Simulation summary

We ran HSE06 on r2SCAN geometries on an O atom (bonded to 1 In and 2 Ga; 3.72 Å from the defect) at interstitial H (charge +1; as a hydroxyl; nearest metals Ga at 2.4 Å, Zn at 2.5 Å, In at 2.6 Å, In at 2.8 Å and Zn at 3.4 Å) in amorphous 1:4:1 indium-gallium-zinc oxide (remark: such values missed their lab check; a learned potential made the glass) and found that its ¹⁷O QCC (C_Q) is 6.25 MHz.

We ran r²SCAN on an O atom (bonded to 1 In and 2 Ga; 2.78 Å from the defect) at an O vacancy (charge 0; the missing O was bonded to 1 In and 2 Ga; nearest metals Ga at 1.4 Å, In at 1.7 Å, Ga at 2.6 Å, Ga at 3.5 Å and Ga at 3.5 Å) in amorphous In-Ga-O with In:Ga = 1:5 (remark: such values missed their lab check; a learned potential made the glass; includes a lasting rearrangement of the glass) and found that its ¹⁷O QCC (C_Q) is 5.68 MHz and its electric-field-gradient (EFG) asymmetry η is 0.35.

We ran r²SCAN on an O atom (bonded to 1 In and 3 Zn; 3.34 Å from the defect) at an O vacancy with one H 4.4 Å away (charge +1; as H on metal; the missing O was bonded to 2 Ga and 1 Zn; the metals nearest to the vacant site are Ga at 1.8 Å, Ga at 2.0 Å, Zn at 2.7 Å, Zn at 2.9 Å and Zn at 3.2 Å) in a-InGaZnO4 (cooling rate 3 K/ps) (remark: such values missed their lab check; a learned potential made the glass) and found that its ¹⁷O QCC (C_Q) is 0.89 MHz and its electric-field-gradient (EFG) asymmetry η is 0.77.

When an O atom (bonded to 2 In and 1 Ga; to 2 In and 2 Ga without the defect; 3.11 Å from the defect) at interstitial H (charge +1; as a hydroxyl; nearest metals Ga at 2.6 Å, Zn at 2.6 Å, In at 2.7 Å, In at 2.7 Å and In at 2.7 Å) in amorphous In-Ga-Zn oxide (In:Ga:Zn = 2:3:1) is calculated with LAK on r2SCAN geometries (remark: such values missed their lab check; a learned potential made the glass; the structure isn't a minimum in HSE06; includes a lasting rearrangement of the glass), the ¹⁷O QCC (C_Q) is 5.03 MHz.